First-principles data

LaBiAl2O6 (I-42m, No. 121), +1.5% uniaxial strain parallel to [100] by GGA-PBEsol → mean electron mass 0.30 m_e
BaHfSi3O9 (P-6c2, No. 188), +0.8% (0001) biaxial strain by GGA-PBEsol → mean electron mass 0.54 m_e
zinc-blende cadmium telluride, under 2 GPa pressure by GGA-PBE → mean electron mass 0.06 m_e; vs measured: CdTe (F-43m) at ambient pressure: electron mass 0.11 m_e (298 K)
B6N5As (Cm) by AM05 → mean electron mass 0.44 m_e
InGa2AlO6 (R3, No. 146), -1.5% uniaxial strain parallel to [1-100] by PBE+D3(BJ) → mean electron mass 0.26 m_e
lithium niobate (C2/m, No. 12), -0.8% uniaxial strain parallel to [100] by GGA-PBE → mean electron mass 1.37 m_e
lanthanum scandate (C2/m, No. 12) by GGA-PBE (remark: doubtful) → mean electron mass 2.93 m_e
CsKAgLaCl6 (F-43m, No. 216) by GGA-PBE → mean electron mass 0.63 m_e